With r2SCAN+D3(BJ), we obtain for the zirconium tungsten molybdenum sulfide Zr$_2$WMoS$_8$ (Pm) a near-Fermi-level density of states (DOS, window half-width ≈ 0.4 eV) of 0.516 states/eV per atom.
With SevenNet-l3i5 (machine-learned potential), we obtain for Mg2Rh2Al (P4/mbm) (remark: without LO-TO splitting) a highest-frequency Γ mode without LO–TO splitting of 338 cm^-1.